{"compound": "InSbS₃", "system": "nanosheet, in the BiSbS₃ lattice", "method": "HSE06", "theoretical energy gap [eV]": 1.45}
{"compound": "GaP", "space_group": "#166", "system": "(0001) biaxial strain, ε = +1.5%", "method": "r2SCAN", "theoretical energy gap [eV]": 1.17, "experiment": "unstrained GaP (phase not stated): band gap = 2.2 eV (indirect, at 0 or 4 K)"}
{"compound": "KBiZr2O6", "space_group": "Fm-3m", "method": "HSEsol", "theoretical energy gap [eV]": 1.89}
{"compound": "GeSi₂N₄", "space_group": "#6", "system": "-1.5% uniaxial deformation along [100]", "method": "HSE06@PBE", "theoretical energy gap [eV]": 5.22}
{"compound": "Sb₂GaP₃", "space_group": "#44", "method": "PBEsol", "theoretical energy gap [eV]": 0.00}
{"compound": "MgHg5S3Se3", "space_group": "Pm", "system": "on the lattice of MgCd5S3Se3", "method": "LAK", "theoretical energy gap [eV]": 0.26}
{"compound": "Ag2TaNbO6", "space_group": "R3", "system": "+2% biaxial strain in the (11-20) plane, other dimensions held", "method": "PBE", "theoretical energy gap [eV]": 2.13}
{"compound": "3C-SiC", "method": "GW (G0W0@PBEsol)", "theoretical energy gap [eV]": 2.24, "experiment": "band gap = 2.2 eV (3C, bulk)"}
{"compound": "Ge9Si", "space_group": "R3m", "method": "HSEsol", "remark": "doubtful: the step to a band edge, which was taken from another method's bands, may not hold here", "theoretical energy gap [eV]": 0.78}
{"compound": "BiSb₃S₆", "system": "nanosheet, strained +0.8% along both in-plane axes", "method": "HSE06", "theoretical energy gap [eV]": 1.15}
{"compound": "HfSe₂", "space_group": "#137", "method": "HSE06", "theoretical energy gap [eV]": 0.84, "experiment": "HfSe2 (CdI2 type, P-3m1): band gap = 1.13 eV (indirect, optical absorption)"}
{"compound": "ilmenite-type ZnGeO₃", "space_group": "#148", "system": "at a pressure of 4.5 GPa", "method": "HSE06", "theoretical energy gap [eV]": 4.48}